Q: What does r²SCAN give for S_Ge–Sn_Ge in Ge (germanium) (minimum-energy configuration at every charge state)?
A: The lowest principal value of the elastic dipole (positive if it expands the crystal) (charge 0) is 0.8 eV, the middle principal value of the elastic dipole (positive if it expands the crystal) (charge 0) is 3.2 eV and the highest principal value of the elastic dipole (positive if it expands the crystal) (charge 0) is 14.0 eV.

Task: estimate the DD-r2SCAN result for Al_Si–As_Si in alpha-quartz silica (P3221, #154) (minimum-energy configuration at every charge state) (remark: the pair may not be bound; not checked against measurements).
Answer: lowest principal value of the elastic dipole (positive if it expands the crystal) (charge -2, Fermi level at the valence band top) -1.6 eV, middle principal value of the elastic dipole (positive if it expands the crystal) (charge -2, Fermi level at the valence band top) 3.9 eV and highest principal value of the elastic dipole (positive if it expands the crystal) (charge -2, Fermi level at the valence band top) 16.3 eV